First-principles data

formula  space group  system  method  remark  result
clean Ru(0001)  -  band of the rock of CH2 bonded to C and two Ru (mixed with the wag of CH2 bonded to C and two Ru; twist of CH2 bonded to C and two Ru; the highest in wavenumber of 3 such; one mode per cell) at the reacting site after the step Et* → CH2=CH2* + H* (earlier: Et is adsorbed alone), supercell cross-section 1.0 nm²  rev-vdW-DF2  such values missed their lab check in r2SCAN+rVV10; the product may have lower forms  harmonic wavenumber 1084 cm-1
gas-phase protonolysis TS for Ta(OH)I4 + H2O → Ta(OH)2I3 + HI  -  singlet pathway  ωB97X-D3(BJ)  -  H-I distance (forming bond) 1.73 Å; H-I Mayer bond order (forming bond) 0.72
reaction MoO2Br2* + Si* → MoO2Br* + SiBr* on Si-terminated Mo3Si(110) precovered with 17.7 Si per nm²  -  cell cross-section 1.35 nm^2  optB88-vdW//rev-vdW-DF2  the same calculation in rev-vdW-DF2 missed its lab check on clean surfaces' barriers; the surface itself rearranges; the layer rearranges into a higher form than its reference, and a lower one may exist; the search may have missed a lower arrangement of the layer; a lower path, on which other bonds change too, may exist  reverse activation barrier from the separately adsorbed products 0.80 eV; energy of the transition state less that on the clean surface, both relative to the gas 0.56 eV
a-In-Zn-O (cation ratio In:Zn = 5:1)  -  Zn atom (bonded to 4 O; 3.71 Å from the defect) at an O vacancy with one H 3.4 Å away (charge -1; as H on metal; the missing O was bonded to 3 In and 1 Zn; the metals nearest to the vacant site are In at 1.7 Å, In at 2.0 Å, In at 2.4 Å, In at 2.5 Å and Zn at 3.7 Å)  DFT-r2SCAN  such values missed their lab check; a learned potential made the glass; the structure isn't a minimum in HSE06; it may ionize in a larger cell; metals trap two of the electrons, and in HSE06 such forms are almost never as stable as charge +1  quadrupole coupling C_Q of ⁶⁷Zn 17.2 MHz; field-gradient asymmetry η 0.52
luzonite Ga3AlAs4  P-43m, #215  B-on-Ga substitution (B_Ga), chemically ordered alloy, elemental reservoirs (Δμi = 0 for all species)  rev-vdW-DF2 with HSE06 band edges  not checked against measurements  formation energy with Fermi level in mid gap 1.36 eV; most stable charge with Fermi level in mid gap 0.00 e
MoSi2(10-11) surface reaction MoI3* → MoI2* + I* (hexagonal crystal structure, Si-terminated slab)  -  -  harmonic transition-state theory on rev-vdW-DF2  this method missed its lab check on barriers; the surface itself rearranges; no saddle, as the path falls straight to the products  log10 of the forward rate constant in s⁻¹ (200 °C) 12.7; log10 of the forward rate constant in s⁻¹ (300 °C) 12.7; log10 of the forward rate constant in s⁻¹ (400 °C) 12.6; log10 of the backward rate constant in s⁻¹ (300 °C, per site at unit coverages) 9.0
monoclinic HfO2  P21/c  vacancy of O next to interstitial H, on the O site with 3 Hf neighbours at a mean 2.08 Å, net spin 0 μB at charge +1 and 1 μB at charge 0  DD-r2SCAN + one-dimensional multiphonon theory with HSE06 coupling  one charge is never the lowest (negative U); from an extrapolated curve; other routes probably dominate; near or past the s-wave limit, so it only shows fast capture; such values missed their lab check badly, and real capture can be far faster  direct multiphonon capture cross-section at 300 K (electron capture at charge +1) 4.3e-14 cm²
α-quartz SiO2(10-10) at 7.6 vicinal silanol groups/nm²  -  etch step (*O)3Si(OH) + HF(g) → (*O)2SiF(OH) + *OH (HF breaking the Si-O back bond), supercell cross-section 1.31 nm²  transition-state theory on r2SCAN+rVV10  this method missed its lab check on barriers  log10 of the rate of crossing the barrier in s⁻¹ (from the gas at 1 Torr, per free site, 250 °C) -10.3; log10 of the rate of crossing the barrier in s⁻¹ (from the gas at 1 Torr, per free site, 600 °C) -5.3; log10 of the rate constant of crossing the barrier in s⁻¹ (from the adsorbed state, 25 °C) -20.1; log10 of the rate constant of crossing the barrier in s⁻¹ (from the adsorbed state, 250 °C) -6.2; log10 of the rate constant of crossing the barrier in s⁻¹ (from the adsorbed state, 600 °C) 1.2
Ge  Fd-3m  ordered alloy with Be on 1 of 16 Ge sites, neutral Ge15Be cell of symmetry F-43m, in shear on (111) along [11-2], other stresses relaxed  DFT-r2SCAN  -  strain energy (at 42% shear strain) 277.3 meV/atom
second intermediate (Int2) in aqueous HF/H3O⁺ cleavage of the Si-Ge bond in the SiH2(GeH3)-GeH3 SiGe cluster model  -  3 further explicit waters, etchant at 1 mol/L, its parts already together, associative path; at this point: with the bond broken and a new group on the center  ωB97M-V/SMD//B3LYP-D4  -  Si-Ge Wiberg bond order (bond to the leaving group) 0.08; intrinsic atomic orbital charge on the central Si 0.85 e; intrinsic atomic orbital charge on the leaving Ge -0.27 e; Si-F Wiberg bond order (new bond) 0.52
β-Si3N4(0001) with 6.0 OH and 6.0 NH per nm², after adsorbing 0.7 HF per nm²  -  reaction HF(g) → HF(surface, split or whole), 1.50 nm^2 surface supercell  RPBE//r2SCAN+rVV10  not checked against measurements; the starting surface has a lower form  mean reaction energy (from zero up to this coverage) -0.70 eV
gas-phase oxidative addition of H2S to W(CO)5 to form WH(SH)(CO)5  -  -  PW6B95-D3(BJ)//ωB97X-D3(BJ)  the same calculation in ωB97M-V missed its lab check on activation energies  activation enthalpy at 298 K (from separated reactants, singlet path) -20.2 kJ/mol
SrZrO3 perovskite (2 La_Sr + 1 Sr vacancy per 8 f.u.)  -  unstressed, most stable arrangement identified, Pm space group, pseudo-cubic notation with a ≤ b ≤ c  DFT-PBEsol  the same calculation in PBEsol on the r2SCAN+rVV10 structure missed its lab check  optical permittivity along a 4.72; optical permittivity along b 4.71; optical permittivity along c 4.74
the intermediate in the aqueous cleavage of the Si-C bond of SiF3-CH2OH (a cluster model of a low-k film, as made or after a plasma) by acid hydrolysis with H3O⁺  -  3 further explicit waters, etchant at 1 mol/L, associative path; at this point: adduct  B3LYP-D4/C-PCM  -  Si-C distance (bond to the leaving group) 1.891 Å; Si-O distance (new bond) 1.696 Å; angle between the new bond and the bond to the leaving group 123 degrees
zinc-blende GaP  F-43m  N on P's site next to a vacancy of P, charge +1, atom: N with 4 Ga at 1.96 to 2.09 Å, part of the defect  DFT-r2SCAN  -  Bader charge of N (ground state) -1.35 e
α-alumina  -  La-on-Al substitution neighboring a C-on-O substitution (La_Al–C_O), charge -1, spin 1/2, about C1 symmetry, nucleus: O with 4 Al at 1.85 to 1.95 Å, 2.67 Å from the atom with the most spin  DFT-HSE06  -  net p spin on the atom (in its PAW sphere) 0.016 electrons
a-Ga-Zn-O (cation ratio Ga:Zn = 2:1)  -  Zn atom (bonded to 4 O; 2.62 Å from the defect) at interstitial H (charge +1; as a hydroxyl; nearest metals Ga at 2.4 Å, Zn at 2.5 Å, Zn at 2.6 Å, Ga at 2.8 Å and Ga at 3.1 Å)  LAK on r2SCAN geometries  such values missed their lab check; a learned potential made the glass  quadrupole coupling C_Q of ⁶⁷Zn 21.2 MHz
amorphous Si2N2O terminated with 1.7 NH2, 3.4 OH and 3.4 NH groups per nm²  -  etch step (*N)(*O)2Si(OH) + H2O(g) → (*N)(*O)Si(OH)2 + *OH (H2O breaking the Si-O back bond, with a neighbouring group of the surface as the proton's relay), initial coordination shell of the reacting Si: 3 O at 1.62, 1.63 and 1.63 Å plus 1 N at 1.71 Å, scissile bond 1.63 Å, supercell area 1.18 nm²  transition-state theory on r2SCAN+rVV10  this method missed its lab check on barriers; a lower path may exist; its edge-sharing tetrahedra may be unusually reactive; one patch of a glass that a learned potential made; one site of one small amorphous model; the surface is metastable, as it has a lower form  log10 of the rate of crossing the barrier in s⁻¹ (from the gas at 1 Torr, per free site, 250 °C) -15.3; log10 of the rate of crossing the barrier in s⁻¹ (from the gas at 1 Torr, per free site, 600 °C) -8.4; log10 of the rate constant of crossing the barrier in s⁻¹ (from the adsorbed state, 25 °C) -31.8; log10 of the rate constant of crossing the barrier in s⁻¹ (from the adsorbed state, 250 °C) -12.6; log10 of the rate constant of crossing the barrier in s⁻¹ (from the adsorbed state, 600 °C) -2.4
otherwise H-terminated C(111) diamond surface  -  reaction CH3* + H* → CH4(g) (recombinative desorption) at two neighbouring top atoms (C-CH3 and C-H), slab area 0.88 nm² per cell  r2SCAN+rVV10  -  change in the cell's outward dipole (at the transition state, from the surface before the step) -0.18 e Å; change in the cell's outward dipole (after the step, with any gaseous product gone, from the surface before the step) -0.16 e Å
gas-phase oxidative addition Ru(CH3)Cp(CO) + CH3OH → RuH(CH3O)(CH3)Cp(CO)  -  -  ωB97M-V//ωB97X-D3(BJ)  this method missed its lab check on transition metals' reaction enthalpies; the path may end in a higher isomer of the product  reaction enthalpy at 298 K 6.2 kJ/mol; Gibbs energy of reaction at 100 °C and 1 bar 73.8 kJ/mol; Gibbs energy of reaction at 200 °C and 1 bar 92.1 kJ/mol; Gibbs energy of reaction at 300 °C and 1 bar 110.2 kJ/mol; Gibbs energy of reaction at 400 °C and 1 bar 128.2 kJ/mol
orthorhombic Pmc2₁ MgZnO2 with In at 1.3×10²¹ cm⁻³ on 6.25% of Zn sites  -  chemically ordered alloy, periodic neutral impurities, r2SCAN lattice of the undoped host, spin-orbit coupling neglected  LAK on r2SCAN geometries  not checked against measurements  shift of the valence band edge on doping (aligned at the host's cores) -0.043 eV; spectral weight kept by the valence band edge 94 %; share of the valence band edge on In 0.1 %; shift of the conduction band edge on doping (aligned at the host's cores) -0.222 eV; spectral weight kept by the conduction band edge 96 %; share of the conduction band edge on In 12 %
MoC (molybdenum monocarbide)  P-6m2, #187  Na diffusing by the vacancy mechanism, Mo sublattice, paired with V_Mo, rich limits at the elemental references or the onset of spontaneous vacancy formation, other compounds not considered  optB86b-vdW on r2SCAN geometries  the same calculation in r2SCAN missed its lab check; diffusion in real samples may be far faster  activation energy of diffusion with equilibrium vacancies (Mo-rich) 8.41 eV; activation energy of diffusion with equilibrium vacancies (C-rich) 7.96 eV
bare m-ZrO2(-111) surface  -  F atom (bonded to S; one of 5 alike) of intact adsorbed SF6, coverage 0.75 × 10¹⁴ cm⁻²  PBEsol ΔSCF on r2SCAN+rVV10 geometries  its lab check passed, but had no case like this; less sure, as electrons probably drifted into a level that the hole pulls down  core-level F 1s binding energy (from the vacuum level of the adsorbate-free surface, calibrated to one measured line) 694.25 eV
cubic yttrium oxide  Ia-3, #206  N-on-O substitution neighboring a Hf-on-Y substitution (N_O–Hf_Y), charge -1, spin 1/2, on the Y site with 6 O at a mean 2.28 Å, about C1 symmetry, nucleus: O with 4 Y at 2.21 to 2.28 Å, 4.15 Å from the atom with the most spin  PBEsol on HSE06 geometries  -  isotropic ¹⁷O hyperfine coupling a -13.0 MHz; axial ¹⁷O hyperfine coupling b (A∥ = a + 2b) -2.73 MHz; quadrupole coupling eQVzz/h of ¹⁷O -0.84 MHz; net spin on the atom (in its Voronoi cell) 0.057 electrons
bare Al(111)  -  C atom (in CH3; bonded to 3 H, and to Al of the surface) of the adsorbed product of the step Pt(MeCp)Me3 → Pt(MeCp)Me2* + Me*, coverage 0.91 per nm²  r2SCAN+rVV10  the product may have lower forms  bond length C-H 1.09 Å; bond length C-Al (to the surface) 2.01 Å; height above the adsorbate-free surface's top heavy atom 2.5 Å
pristine anatase TiO2(101)  -  ordered monolayer of the thiol C6H5F9S (R-SH → RS* + H*, R = 1H,1H,2H,2H-perfluorohexyl, H* on a surface anion), coverage 3.45 molecules nm⁻², 2 per surface cell  rev-vdW-DF2  this kind of calculation missed its lab check; protons moved, so the layer isn't quite the equation's product  monolayer thickness (from the uncoated surface's top atom to the molecules', not counting H) 8.7 Å
beta-gallium oxide  C2/m, #12  Ca-on-Ga substitution neighboring a Be-on-Ga substitution (Ca_Ga–Be_Ga), most stable geometry for each charge state  DFT-r2SCAN  not checked against measurements  lowest principal value of the elastic dipole (positive if it expands the crystal) (charge 0) 0.7 eV; middle principal value of the elastic dipole (positive if it expands the crystal) (charge 0) 10.4 eV; highest principal value of the elastic dipole (positive if it expands the crystal) (charge 0) 10.8 eV
a-Ga-Zn-O (cation ratio Ga:Zn = 1:5)  -  Zn atom (bonded to 4 O; 2.42 Å from the defect) at interstitial H (charge -1; as a hydroxyl; nearest metals Zn at 2.4 Å, Zn at 2.4 Å, Zn at 2.5 Å, Ga at 2.6 Å and Zn at 2.8 Å)  DFT-r2SCAN  such values missed their lab check; a learned potential made the glass; metals trap two of the electrons, and in HSE06 such forms are almost never as stable as charge +1  quadrupole coupling C_Q of ⁶⁷Zn 18.8 MHz; field-gradient asymmetry η 0.44
C_i near the SiO2/4H-SiC interface, polar (0001) and (000-1) faces  -  amorphous SiO2 on 4H-SiC(000-1) (C face), interface no. 2, 4.5 Å from the interface into the SiO2, coordinated by 1 O + 1 Si at q = +2 and by 1 O + 2 Si at q = -2  DFT-HSE06  one site in one model; one charge is only metastable; includes a wider rearrangement of the stack; its rebonding leaves an atom further out short of a bond; involves a charge that breaks a bond of the interface's own; not converged with the cell's size; this method missed its lab check  transition level above valence band of 4H-SiC (-1/-2) 3.81 eV; transition level below conduction band of 4H-SiC (-1/-2) -0.67 eV; transition level above valence band of amorphous SiO2 (-1/-2) 5.99 eV; transition level below conduction band of amorphous SiO2 (-1/-2) 1.48 eV
zinc-blende GaSb  F-43m  Na on Ga's site, charge -2, Na relaxed off the site, like an interstitial beside a vacancy, no free-carrier scattering, 1e20 defects/cm³  r2SCAN + T-matrix and Boltzmann transport  this method missed its lab check on dopants that give free carriers; the defect's scattering is probably a little low  mean phonon-defect scattering rate from the force-constant change alone (0.5 THz) 0.38 ns⁻¹; mean phonon-defect scattering rate from the force-constant change alone (1 THz) 19 ns⁻¹; mean phonon-defect scattering rate from the force-constant change alone (1.5 THz) 90 ns⁻¹; mean phonon-defect scattering rate from the force-constant change alone (2 THz) 100 ns⁻¹; mean phonon-defect scattering rate from the force-constant change alone (3 THz) 34 ns⁻¹
clean Ni(111)  -  ordered monolayer of the alkyne C14H26 (R-C≡CH → RCC* + ½ H2, R = dodecyl), coverage 3.85 molecules nm⁻², 1 per surface cell  rev-vdW-DF2  not checked against measurements; uncertain by about 0.2 μB  change in the ferromagnetic slab's spin moment on coating -1.3 μB per molecule
4H-SiC  P63mc  Rh on Si's site, 4H polytype, charge 0, spin 1/2, on the hexagonal site of Si, about Cs symmetry, nucleus: C with 3 Si at 1.86 to 1.89 Å and 1 Rh at 1.98 Å, 1.98 Å from the atom with the most spin  PBEsol on HSE06 geometries  -  isotropic ¹³C hyperfine coupling a 0.56 MHz; axial ¹³C hyperfine coupling b (A∥ = a + 2b) 5.57 MHz; net spin on the atom (in its Voronoi cell) 0.061 electrons